Computed values

Task: estimate the dielectric-dependent range-separated hybrid r²SCAN result for Nb on Hf's site beside a vacancy of S in free-standing monolayer 1T-HfS2 (remark: a further charge may be stable).
Answer: largest stable q (signed) 2 e and stable charge state, min. -1 e

Task: estimate the r²SCAN with HSE06 band edges result for the point defect B$_\text{Zr}$ in monoclinic ordered Hf$_{0.5}$Zr$_{0.5}$O$_2$ in #4 (an ordered alloy) (remark: a further charge may be stable; this method missed its lab check).
Answer: upper limit of the stable charge-state range 3 e and lowest charge state that is stable -1 e

Task: estimate the r²SCAN+rVV10 with HSE06 band edges result for the point defect Zn$_\text{In}$ in ZB InP (remark: this method missed its lab check).
Answer: upper limit of the stable charge-state range 0.00 e and lowest charge state that is stable -1 e

Task: estimate the HSE06 hybrid DFT result for Be on Al's site in zinc-blende AlAs in F-43m (remark: not checked against measurements).
Answer: upper limit of the stable charge-state range 0.00 e and lowest charge state that is stable -1 e

Task: estimate the DD-RSH-CAM result for P on Ga's site in α-Ga2O3 in R-3c (remark: a further charge may be stable).
Answer: upper limit of the stable charge-state range 2 e and lowest charge state that is stable 0.00 e

Task: estimate the r²SCAN with HSE06 band edges result for the point defect Li$_\text{i}$ in bixbyite In$_2$O$_3$ (remark: a lower state may be missing).
Answer: upper limit of the stable charge-state range 1 e and lowest charge state that is stable 0.00 e

Q: What does r²SCAN+rVV10 with HSE06 band edges give for the point defect Ga$_\text{Ge}$ in alpha-GeTe in #160 (remark: this method missed its lab check)?
A: The upper limit of the stable charge-state range is 0.00 e and the lowest charge state that is stable is -1 e.

Q: What does HSE06 hybrid DFT give for interstitial Cl in monoclinic As2Se3 in P21/c (remark: a lower state may be missing; this method missed its lab check)?
A: The upper limit of the stable charge-state range is 1 e and the lowest charge state that is stable is -1 e.

Task: estimate the HSE06 hybrid DFT result for interstitial Li in α-AlF3 in R-3c (remark: a lower state may be missing; a further charge may be stable; this method missed its lab check).
Answer: upper limit of the stable charge-state range 1 e and lowest charge state that is stable 0.00 e

Task: estimate the r²SCAN+rVV10 with HSE06 band edges result for the point defect H$_\text{i}$ in alpha-GeSe in #62.
Answer: upper limit of the stable charge-state range 1 e and lowest charge state that is stable -1 e

Q: What does HSE06 hybrid DFT give for the point defect Ge$_\text{Ga}$ in cubic GaSb (remark: this method missed its lab check)?
A: The upper limit of the stable charge-state range is 1 e and the lowest charge state that is stable is 0.00 e.

Task: estimate the dielectric-dependent range-separated hybrid r²SCAN result for S-site NO substitutional in a freestanding trigonal-prismatic (2H) MoS$_2$ monolayer (remark: the same atoms are lower as another defect).
Answer: largest stable q (signed) 1 e and stable charge state, min. -1 e